{"formula": "zirconium dioxide", "sg": "#137", "case": "applied [100]–[001] shear of +2.25%", "xc": "TASK", "average electron effective mass [m_e]": 0.86}
{"formula": "Sr2AuSbO6", "sg": "C2/m", "xc": "DFT (r2SCAN)", "remark": "doubtful: two programs disagree under PBEsol", "average electron effective mass [m_e]": 3.47}
{"formula": "CsInTe2", "sg": "#40", "xc": "DFT-PBEsol", "average electron effective mass [m_e]": 0.67}
{"formula": "Cs3ReO4", "sg": "#121", "xc": "DFT-PBEsol", "remark": "doubtful", "average electron effective mass [m_e]": 0.94}
{"formula": "C8H12O4", "sg": "#2", "case": "at p = 4 GPa", "xc": "DFT (LDA)", "average electron effective mass [m_e]": 3.31}
{"formula": "GaBN2", "sg": "P-4m2", "case": "+2% uniaxial strain along [110], other dimensions held", "xc": "DFT (r2SCAN)", "remark": "doubtful: the result may have an error that comes from the set-up or the analysis", "average electron effective mass [m_e]": 0.46}
{"formula": "Rb2Pb2AsP", "sg": "R3m", "xc": "r2SCAN+rVV10", "average electron effective mass [m_e]": 0.27}
{"formula": "Cd5Zn2Se7", "sg": "#160", "case": "ε_biax = +1.5% in the (0001) plane", "xc": "DFT (r2SCAN)", "average electron effective mass [m_e]": 0.10}
{"formula": "C2H6Hg", "sg": "P21/c", "xc": "r2SCAN+D3(BJ)", "average electron effective mass [m_e]": 0.84}
{"formula": "Br", "sg": "Pbcm", "xc": "rVV10", "average electron effective mass [m_e]": 1.05}
{"formula": "scandium oxyfluoride", "sg": "#59", "xc": "MVS", "remark": "doubtful", "average electron effective mass [m_e]": 1.83}
{"formula": "W2MoSe6", "sg": "#187", "xc": "HSE06+D3", "average electron effective mass [m_e]": 0.54}